[DFT (PBEsol)] single Ru adatom on a coherently strained Co bilayer on a substrate of Rh(111) (remark: not checked against measurements; it's partly embedded in the top layer; functionals disagree on its spin; the added element's arrangement is assumed): Ea (exchange mechanism, adatom with surface atom) = 0.372 eV